Within DFT-r2SCAN, hexagonal CdS in P6<sub>3</sub>mc, no. 186 (WZ, (10-10)[-12-10] shear loading, other σ<sub>ij</sub> = 0) is found to have a smallest cadmium–sulfur separation at maximum stress between atoms that were neighbours at zero strain of 2.53 angstrom and a length of the longest original Cd–S bond at the stress maximum of 2.59 angstrom.